Calculated properties

At the r2SCAN+rVV10 level, the Ta₃N₅(011) (pseudobrookite structure)/Pt(111) interface shows an equilibrium interface separation deq of 1.47 angstrom.
At the r2SCAN+rVV10 level, the CdF₂(111) (fluorite structure)/Mo(110) interface shows an equilibrium interface separation deq of 1.63 angstrom.
At the r2SCAN+rVV10 level, the Zr-terminated SrZrO₃(101) (orthorhombic perovskite structure)/Ir(111) interface shows an equilibrium interface separation deq of 2.15 angstrom.
At the r2SCAN+rVV10 level, the HfO₂(001) (baddeleyite structure)/Ni(111) interface shows an equilibrium interface separation deq of 1.43 angstrom.
At the r2SCAN+rVV10 level, the SiO₂(101) (α-cristobalite structure)/K(110) interface shows an equilibrium interface separation deq of 1.19 angstrom.
At the r2SCAN+rVV10 level, the NaTaO₃(010) (orthorhombic perovskite structure)/Cu(111) interface shows an equilibrium interface separation deq of 2.12 angstrom.
At the r2SCAN+rVV10 level, In(101) on In2O3(0001) (corundum structure) shows an equilibrium interface separation deq of 1.98 angstrom.
According to r2SCAN+rVV10, Au(111) on La2O3(0001) (A-type sesquioxide structure) has an equilibrium interface separation deq of 2.42 angstrom.
According to r2SCAN+rVV10, the Ta-terminated Ta₂B(001) (CuAl2 structure)/Ir(001) interface has an equilibrium interface separation deq of 2.17 angstrom.
At the r2SCAN+rVV10 level, Ru(0001) on Mg-ended KMgF3(001) (cubic perovskite structure) shows an equilibrium interface separation deq of 2.50 angstrom.
According to r2SCAN+rVV10, the WO₃(010) (monoclinic tungsten trioxide structure)/Ir(111) interface has an equilibrium interface separation deq of 1.96 angstrom.
At the r2SCAN+rVV10 level, the ZnWO₄(010) (wolframite structure)/Ni(111) interface shows an equilibrium interface separation deq of 1.94 angstrom.
At the r2SCAN+rVV10 level, Ru(0001) on ZrO2(100) (polar orthorhombic hafnia structure) shows an equilibrium interface separation deq of 1.68 angstrom.
At the r2SCAN+rVV10 level, the Hf-terminated SrHfO₃(101) (orthorhombic perovskite structure)/TiAl(101) interface shows an equilibrium interface separation deq of 1.44 angstrom.
According to r2SCAN+rVV10, the TiSi₂(001) (C49 structure)/Cu(111) interface has an equilibrium interface separation deq of 1.95 angstrom.
According to r2SCAN+rVV10, Hf(0001) on MgO(110) (rock salt structure) has an equilibrium interface separation deq of 2.28 angstrom.
At the r2SCAN+rVV10 level, the ThO₂(111) (fluorite structure)/Cr(110) interface shows an equilibrium interface separation deq of 1.52 angstrom.
At the r2SCAN+rVV10 level, the CaZrO₃(001) (orthorhombic perovskite structure)/Ta(110) interface shows an equilibrium interface separation deq of 1.99 angstrom.
According to r2SCAN+rVV10, the La₂O₃(0001) (A-type sesquioxide structure)/Sb(0001) interface has an equilibrium interface separation deq of 2.95 angstrom.
According to r2SCAN+rVV10, the O-terminated PtCoO₂(01−11) (delafossite structure)/Sc(0001) interface has an equilibrium interface separation deq of 0.88 angstrom.
According to r2SCAN+rVV10, Y(0001) on Pd2Si(11−21) (Fe2P structure) has an equilibrium interface separation deq of 2.04 angstrom.
At the r2SCAN+rVV10 level, the ZrO₂(100) (polar orthorhombic hafnia structure)/Pd(111) interface shows an equilibrium interface separation deq of 1.73 angstrom.
At the r2SCAN+rVV10 level, the ZrSiO₄(101) (zircon structure)/Pd(001) interface shows an equilibrium interface separation deq of 2.09 angstrom.
According to r2SCAN+rVV10, Cu(111) on Li2SiO3(100) (lithium metasilicate structure) has an equilibrium interface separation deq of 2.38 angstrom.